ωB97X-D3(BJ) gives the product complex in the ZrF3 + SiCl3F abstraction channel of the gas-phase ZrF4 + SiCl3 reaction (doublet) a Zr-F bond length (bond that breaks during the reaction) of 4.65 Å, a bond order (Mayer) of the Zr–F bond broken on going from reactants to products of 0.00, a d(Si–F) for the bond formed by the reaction of 1.60 Å and a Si–F Mayer BO (bond made in the reaction) of 1.16.